Mg₂SnTe₄ (I4̄) by HSE06 => computed min. direct gap 1.70 eV
Cr₄KNiS₈(100) slab (C2/m) by r2SCAN => work function 4.06 eV
Al₆Mg₁₁O₃₂Ti₆ (C2/m) by HSE06 => computed electronic band gap 5.10 eV
La2Ta2O7Cl2 (P42/m) by HSE06 => computed electronic band gap 4.34 eV